{"formula": "gaseous TaCl3(SMe)", "case": "name: trichloro(methanethiolato)tantalum", "xc": "ωB97M-V//ωB97X-D3(BJ)", "remark": "not checked against measurements", "adiabatic electron affinity (AEA) [eV]": 1.62}
{"formula": "amorphous InGaZnO_x (In/Ga/Zn molar ratio 3/1/2)", "case": "O atom (bonded to 2 In, 1 Ga and 1 Zn; 3.76 Å from the defect) at an O vacancy holding one H (charge +1; as H on metal; the missing O was bonded to 3 In and 1 Ga; nearest metals In at 2.0 Å, In at 2.2 Å, In at 2.3 Å, Ga at 2.8 Å and Zn at 3.2 Å)", "xc": "DFT-r2SCAN", "remark": "such values missed their lab check; a learned potential made the glass", "C_Q(¹⁷O) [MHz]": -0.95, "EFG tensor asymmetry": 0.86}
{"formula": "gaseous Si(CF3)F", "case": "name: fluoro(trifluoromethyl)silicon", "xc": "ωB97M-V//ωB97X-D3(BJ)", "adiabatic electron affinity (AEA) [eV]": 1.28}
{"formula": "dissociative electron attachment to gas-phase GeH2(OH) forming OH⁻ and GeH2", "xc": "r2SCAN-D4//ωB97X-D3(BJ)", "remark": "not checked against measurements", "0 K thermochemical limit for the reaction [eV]": 1.68}
{"formula": "gaseous CoCl2(OMe2)⁺", "case": "cation of: dichloro(dimethyl ether)cobalt", "xc": "ωB97M-V//ωB97X-D3(BJ)", "2S+1 (ground state)": 5}
{"formula": "ScI3* → ScI2* + I* on the Sc/Si-terminated ScSi(010) surface (lattice constants c < a < b)", "xc": "optB88-vdW//rev-vdW-DF2", "remark": "this method puts whole depositions too far uphill; the program warned about an electronic state", "surface reaction energy ΔE, each adsorbate in its own cell [eV]": 0.43}
{"formula": "amorphous InGaZnO_x (In/Ga/Zn molar ratio 2/1/1)", "case": "O atom (bonded to 1 In and 2 Ga; 3.33 Å from the defect) at an O vacancy (charge +2; the missing O was bonded to 2 In and 1 Zn; nearest metals In at 2.5 Å, In at 2.5 Å, Zn at 2.6 Å, Ga at 2.7 Å and Ga at 3.4 Å)", "xc": "DFT-r2SCAN", "remark": "such values missed their lab check; a learned potential made the glass", "C_Q(¹⁷O) [MHz]": 5.83, "EFG tensor asymmetry": 0.62}
{"formula": "amorphous InGaZnO4", "case": "In atom (bonded to 5 O; 3.90 Å from the defect) at interstitial H (charge -1; as a hydroxyl; nearest metals Zn at 2.3 Å, Ga at 2.3 Å, Ga at 2.5 Å, Ga at 2.6 Å and Zn at 2.9 Å)", "xc": "DFT-r2SCAN", "remark": "not checked against measurements; a learned potential made the glass; it may ionize in a larger cell; metals trap two of the electrons, and in HSE06 such forms are almost never as stable as charge +1; without the cell's charged background, about 0.2 eV higher per unit of positive charge; with the core hole its sign may differ", "initial-state In 1s binding energy relative to the average for indium in the defect-free film [eV]": 0.11, "initial-state chemical shift of the In 1s XPS binding energy from the same atom's defect-free value [eV]": -0.04}
{"formula": "molybdenum", "sg": "Im-3m, no. 229", "case": "step edge parallel to [001] between (110) terraces, unreconstructed, monatomic step, from vicinal (210), terrace width 6.6 Å", "xc": "DFT-PBEsol", "remark": "the same calculation in r2SCAN+rVV10 missed its lab check", "step energy per repeat unit along the edge [meV]": 690, "step formation energy β per unit length [meV/Å]": 220.5}
{"formula": "polar orthorhombic (Pca21) HfO2 with Ni on 9.38% of the cation sites and compensating vacancies on 4.69% of the O sites", "case": "stress-free, one quasi-random Hf29Ni3O61 cell, uniform polarization reversal with oxygen crossing the cation planes, through Pbcm", "xc": "DFT-r2SCAN", "remark": "the same calculation in r2SCAN+rVV10 missed its lab check; real films switch at far lower fields", "homogeneous-switching coercive field from the path's steepest slope, forward [MV/cm]": 24.7, "Ec,int from the path's maximum slope, backward direction [MV/cm]": 13.1}
{"formula": "the gas-phase reaction Pt(MeCp)Me3 + NH3 → Pt(MeCp)Me2(NH2) + CH4", "xc": "ωB97M-V//PBE0-D3(BJ)", "remark": "not checked against measurements; the barrier from the reactants' complex may be much higher", "single-step enthalpy barrier at 298 K from separated reactants [kJ mol⁻¹]": 206.8, "single-step Gibbs energy of the transition state relative to separated reactants at 298 K and 1 bar [kJ mol⁻¹]": 252, "single-step Gibbs energy of the transition state relative to separated reactants at 500 K and 1 bar [kJ mol⁻¹]": 283, "single-step Gibbs energy of the transition state relative to separated reactants at 700 K and 1 bar [kJ mol⁻¹]": 313}
{"formula": "gas-phase reaction TeMe(OtBu) → TeMe + OtBu", "xc": "a collision-limit estimate on r2SCAN-D4//PBE0-D3(BJ)", "remark": "not checked against measurements; spin-orbit coupling is treated only roughly", "log10(k∞,max/s⁻¹) at 200 °C": -3.4, "log10(k∞,max/s⁻¹) at 300 °C": 0.4, "log10(k∞,max/s⁻¹) at 400 °C": 3.1}